First-principles data

When HfHg in P21/m is calculated with r2SCAN meta-GGA, the formation energy is -0.1 eV/atom. When NaTl$_5$Sr$_9$O$_{12}$ in P31m is calculated with r2SCAN+rVV10, the formation energy is -2.3 eV/atom. When Pt$_2$Cu$_3$Sn$_4$Sb$_2$ in P$\bar{3}$m1 is calculated with r2SCAN meta-GGA, the formation energy is -0.2 eV/atom. When NaBiHf$_2$O$_6$ in R3 is calculated with r2SCAN meta-GGA, the formation energy is -2.9 eV/atom.